Calculated properties

At the r2SCAN with HSE06 band edges level, B on Mg's site in MgZn3Se4 in P-43m (an ordered alloy) (remark: this method missed its lab check) shows a highest thermodynamically stable charge state of 1 e and a lowest stable charge state q of 0.00 e.
According to HSE06, Ag_{Al} in luzonite-type Ga0.75Al0.25As (an ordered alloy) has a highest thermodynamically stable charge state of 0.00 e and a lowest stable charge state q of -2 e.
At the r2SCAN with HSE06 band edges level, Ni_{Al} in ordered In0.25Al0.75As in P-43m, No. 215 (an ordered alloy) (remark: a charge may not be stable; this method missed its lab check) shows a highest thermodynamically stable charge state of 1 e.
At the DD-RSH-CAM level, interstitial Ag in rhombohedral LaAlO3 in R-3c (remark: a further charge may be stable; a lower state may be missing; this method missed its lab check) shows a highest thermodynamically stable charge state of 3 e.
At the DD-RSH-CAM level, Cu_{Zr} in ordered Hf0.5Zr0.5O2 in Cmmm, No. 65 (remark: the carriers may be the host's own; a charge may not be stable; a further charge may be stable; this method missed its lab check) shows a highest thermodynamically stable charge state of 3 e.
According to DD-RSH-CAM, Rh_{In} in ordered In0.25Al0.75P in P-43m, No. 215 (an ordered alloy) (remark: a charge may not be stable) has a highest thermodynamically stable charge state of 2 e and a lowest stable charge state q of -2 e.
At the DD-RSH-CAM level, interstitial Ta in As2Se3 in C2/m (remark: a lower state may be missing; the guest may have taken a host atom's site; a charge may not be stable; a further charge may be stable; this method missed its lab check) shows a highest thermodynamically stable charge state of 5 e.
According to HSE06, interstitial Ru in Dy2O3 in Ia-3 (remark: a lower state may be missing; this method missed its lab check) has a highest thermodynamically stable charge state of 4 e and a lowest stable charge state q of -2 e.